Formula & Space group & Case & Functional & Remark & E_surf [J m-2] \\
\hline
GdBiFe2O6 & P21/m & (121) surface & r²SCAN & - & 1.1 \\
ZrNb7 & P4/mmm & (310) surface & r²SCAN & - & 2.2 \\
Ru3Ge4Sb3 (111) surface & Im-3m, no. 229 & - & r²SCAN & - & 0.9 \\
zinc beryllium telluride (ZnBeTe2) & Pna21, no. 33 & (110)-oriented surface & r2SCAN+rVV10 & - & 0.5 \\
holmium tin telluride (Ho4SnTe3) & I4/mmm, no. 139 & (001)-oriented surface & r2SCAN+rVV10 & - & 0.7 \\
lithium lutetium molybdenum oxide (LiLuMo3O8) & P63mc, no. 186 & (10-10)-oriented surface & r2SCAN+U & - & 1.6 \\
intermetallic TiFeCo2 (111) surface & Fm-3m, no. 225 & - & r²SCAN & - & 2.8 \\
ordered IrSb2.25As0.75 (02-21) surface & R3, no. 146 & - & r2SCAN+rVV10 & may be polar & 1.2 \\
niobium vanadium oxide (Nb2VO4) & Pnnm, no. 58 & (210)-oriented surface & r2SCAN+U & may be polar & 2.0 \\
GeSiC2 & Pmc21 & (110) surface & r²SCAN & - & 2.3 \\
tantalum iridium germanide (TaIrGe) & F-43m, no. 216 & (111)-oriented surface & r2SCAN+rVV10 & may be polar & 2.5 \\
tungsten oxide (WO3) & I41md, no. 109 & (101)-oriented surface & r2SCAN+U & may be polar & 1.7 \\
intermetallic Hf2TiPt3Zn3 (190) surface & Cmcm, no. 63 & - & r²SCAN & - & 1.7 \\
SO2Cl2 (131) surface & Fdd2, no. 43 & - & r2SCAN+rVV10 & - & 0.1 \\
ZnGaAlGeN4 & Pc & (230) surface & r²SCAN & - & 2.0 \\
bismuth niobium oxide (Bi3NbO7) & C2221, no. 20 & (110)-oriented surface & r²SCAN & perhaps lowered by a distortion & 0.6 \\
LiVO3 & R3c & (11-20) surface & r²SCAN & - & 0.8 \\
ThLa4Po5 (110) surface & I4/m, no. 87 & - & r²SCAN & - & 0.6 \\
intermetallic ReRuAl (102) surface & P4mm, no. 99 & - & GGA-PBEsol & - & 2.9 \\
intermetallic Ba8Pt3Cu (0001) surface & R-3m, no. 166 & - & r2SCAN+rVV10 & - & 0.3 \\
Nb2LaBaO3N3 (101) surface & P1, no. 1 & - & r²SCAN & may be polar & 1.6 \\
intermetallic Mn3RhPd2 (010) surface & C2/m, no. 12 & - & r²SCAN & - & 1.8 \\
lithium calcium oxide (Li2CaO) & P4/nmm, no. 129 & (112)-oriented surface & r²SCAN & perhaps lowered by a distortion & 0.6 \\
copper gallium sulfide (Cu3GaS4) & P-43m, no. 215 & (110)-oriented surface & r²SCAN & - & 0.6 \\